Calculated properties

With r2SCAN+rVV10, we obtain for Hf₀.₅Zr₀.₅O₂:Gd (Pca2₁, 6.25% cation-site substitution, 1.56% of O sites vacant for charge balance) ((111) film biaxially strained by -1%, one Hf₁₅Zr₁₅Gd₂O₆₃ SQS, P reversal in 32 f.u., lowest path found, path unconstrained) (remark: not checked against measurements) a switching barrier of 42.6 meV per formula unit.
Calculations on gaseous IrI2 (name: iridium diiodide) with ωB97M-V//ωB97X-D3(BJ) yield a change in the anion's energy on relaxing from the neutral's geometry of -0.13 eV.
With optB88-vdW//rev-vdW-DF2, we obtain for AlH2(acac) adsorbed on Al/Ir-terminated IrAl(110) (acac: acetylacetonate) (remark: the same calculation in rev-vdW-DF2 missed its lab check; a bond is so stretched that an adsorbate may be little more than its pieces) an adsorption energy (negative if bound) of -3.53 eV and a formation energy (against Al(s), CH4(g), H2O(g) and H2(g)) of 0.36 eV.
With r²SCAN, we obtain for an In atom (bonded to 6 O; to 5 O without the defect; 2.63 Å from the defect) at interstitial H (charge +1; as a hydroxyl; nearest metals In at 2.6 Å, Zn at 2.7 Å, In at 2.8 Å, Ga at 3.0 Å and In at 3.1 Å) in underdense amorphous InGaZnO₄ of density 5.53 g/cm³ (remark: not checked against measurements; a learned potential made the glass; without the cell's charged background, about 0.2 eV higher per unit of positive charge; with the core hole its sign may differ) an initial-state In 1s binding-energy shift (relative to its element's mean in the defect-free film) of -0.18 eV and an initial-state In 1s binding-energy shift (relative to the same atom without the defect) of 0.12 eV.
With harmonic transition-state theory on r2SCAN+rVV10//rev-vdW-DF2, we obtain for the reaction NH3* → NH2* + H* on Mo(110) precovered with 8.9 Cl per nm² (1.12 nm² cell) (remark: the same calculation in rev-vdW-DF2 missed its lab check on clean surfaces' barriers; the layer rearranges into a higher form than its reference, and a lower one may exist; the barrier may be too high, as the path starts above the reactants' lowest state) a log10 of the forward rate constant in s⁻¹ (200 °C) of 2.0, a log10 of the forward rate constant in s⁻¹ (300 °C) of 3.8, a log10 of the forward rate constant in s⁻¹ (400 °C) of 5.1 and a log10 of the backward rate constant in s⁻¹ (300 °C, per site at unit coverages) of 3.6.
Calculations on the removal of one surface atom as RuF4(g) on F-covered Ru(0001) at a coverage of 15.9 F atoms/nm², starting from the clean surface (lateral cell area of 0.76 nm²) with RPBE//r2SCAN+rVV10 (remark: not checked against measurements; an upper bound) yield a removal energy (at the easiest site found, with any ligands taken from the surface) of -0.71 eV.
Calculations on adsorbed Ta cluster of size n = 4 on Cu(100) (unreacted adsorbed state) with GGA-PBEsol (remark: the same calculation in r2SCAN+rVV10 missed its lab check) yield an energy of the heaped or upright form less the flat-lying form of 1.36 eV.
With HSE06 on r2SCAN geometries, we obtain for an O atom (bonded to 3 Zn; 3.48 Å from the defect) at an O vacancy (charge 0; the missing O was bonded to 4 Zn; nearest metals Zn at 1.7 Å, Zn at 1.9 Å, Zn at 1.9 Å, Zn at 3.0 Å and In at 3.4 Å) in a-In–Ga–Zn–O with cation ratio In:Ga:Zn = 1:1:4 (remark: such values missed their lab check; a learned potential made the glass) a quadrupole coupling C_Q of ¹⁷O of 2.54 MHz.